Simulation summary

GeSi2C2Sn (space group P3m1) (+3.6% biaxial strain in the (0001) plane) was studied in PBEsol, where its DOS near E_F (about ±0.2 eV) equals 0.112 states/eV per atom, its total energy per atom referenced to zero strain equals 29.04 meV/atom and its ⟨σ_∥⟩ (tension positive) equals 7.929 GPa.
Within PET-OMat-S (machine-learned potential), ZrTi4N5 (space group C2/m) (-1% uniaxial strain along [010]) is found to have a mean atomic volume of 10.1 Å3/atom.